## cotunnite-type SrH2, -1.2% biaxial strain in the (001) plane
RPBE results
harmonic average of the effective mass of holes over crystal directions: 3.325 m_0

## InGa3Al2N6 (No. 8), +2% uniaxial strain along [010]
DFT (PBE) results
harmonic average of the effective mass of holes over crystal directions: 0.465 m_0
energy relative to the unstrained structure: 3.744 meV per atom
applied uniaxial stress (σ > 0 for tension): 4.946 GPa